According to HSE, Nb,N-codoped polar orthorhombic Hf0.5Zr0.5O2 (Pca2₁) with Nb on 12.5% of cation sites and N on 6.25% of anion sites (stress-free, one quasi-random Hf14Zr14Nb4O60N4 cell) (remark: not checked against measurements) has a polycrystalline bulk modulus in the Hill approximation of 210 GPa and a Hill average of the shear modulus, μH of 112 GPa. At the GGA-PBEsol level, W-doped polar orthorhombic (Pca2_1) HfO2 with W on 6.25% of the cation sites and compensating vacancies on 3.12% of the cation sites (stress-free, one quasi-random Hf29W2O64 cell) (remark: not checked against measurements) shows a polycrystalline bulk modulus in the Hill approximation of 192 GPa and a Hill average of the shear modulus, μH of 103 GPa. According to HSE, polar orthorhombic (Pca21) ZrO2 with C on 6.25% of the cation sites (stress-free, one quasi-random Zr30C2O64 cell) (remark: not checked against measurements) has a polycrystalline bulk modulus in the Hill approximation of 188 GPa and a Hill average of the shear modulus, μH of 92 GPa. At the GGA-PBEsol level, the polar Pca2₁ phase of HfO2 with 6.25 cat.% Sc and compensating vacancies on 1.56% of O sites (stress-free, one quasi-random Hf30Sc2O63 cell) (remark: not checked against measurements) shows a polycrystalline bulk modulus in the Hill approximation of 216 GPa and a Hill average of the shear modulus, μH of 106 GPa. At the r2SCAN+rVV10 level, t-phase ZrO2 (P42/nmc) with 6.25% La (cation-site basis) and 1.56% compensating O vacancies (O-site basis) (stress-free, one quasi-random Zr30La2O63 cell) (remark: not checked against measurements) shows a polycrystalline bulk modulus in the Hill approximation of 180 GPa and a Hill average of the shear modulus, μH of 61 GPa. At the r²SCAN level, HfO2:(Y,Ta) in the polar Pca2₁ phase, on 12.5% and 12.5% of cation sites respectively (stress-free, one quasi-random Hf24Y4Ta4O64 cell) (remark: not checked against measurements) shows a polycrystalline bulk modulus in the Hill approximation of 200 GPa and a Hill average of the shear modulus, μH of 108 GPa. According to GGA-PBEsol, polar orthorhombic (Pca21) Hf0.5Zr0.5O2 with Al on 12.5% of the cation sites and Nb on 12.5% of the cation sites (stress-free, one quasi-random Hf12Zr12Al4Nb4O64 cell) (remark: not checked against measurements; uncertain, as one strain is very soft) has a polycrystalline bulk modulus in the Hill approximation of 141 GPa and a Hill average of the shear modulus, μH of 79 GPa. At the r²SCAN level, polar orthorhombic (Pca21) HfO2 with Ce on 9.38% of the cation sites (stress-free, one quasi-random Hf29Ce3O64 cell) (remark: not checked against measurements) shows a polycrystalline bulk modulus in the Hill approximation of 215 GPa and a Hill average of the shear modulus, μH of 109 GPa. At the LDA level, yttrium- and cerium-doped Pca2_1 ZrO2 with the two dopants on 6.25% and 3.12% of the cation sites respectively and 1.56% of the O sites vacant for charge compensation (stress-free, one quasi-random Zr29Y2CeO63 cell) (remark: not checked against measurements) shows a polycrystalline bulk modulus in the Hill approximation of 221 GPa and a Hill average of the shear modulus, μH of 98 GPa. At the HSE level, the polar Pca2₁ phase of Hf0.5Zr0.5O2 with 12.5 cat.% Cr and compensating vacancies on 3.12% of O sites (stress-free, one quasi-random Hf14Zr14Cr4O62 cell) (remark: not checked against measurements) shows a polycrystalline bulk modulus in the Hill approximation of 169 GPa and a Hill average of the shear modulus, μH of 90 GPa. At the LDA level, polar o-phase (Pca21) Hf0.5Zr0.5O2 containing uncompensated O vacancies at a site concentration of 1.56% (stress-free, one quasi-random Hf16Zr16O63 cell) (remark: not checked against measurements) shows a polycrystalline bulk modulus in the Hill approximation of 226 GPa and a Hill average of the shear modulus, μH of 113 GPa. At the r2SCAN+rVV10 level, yttrium- and scandium-doped Pca2_1 HfO2 with the two dopants on 6.25% and 6.25% of the cation sites respectively and 3.12% of the O sites vacant for charge compensation (stress-free, one quasi-random Hf28Y2Sc2O62 cell) (remark: not checked against measurements) shows a polycrystalline bulk modulus in the Hill approximation of 218 GPa and a Hill average of the shear modulus, μH of 103 GPa.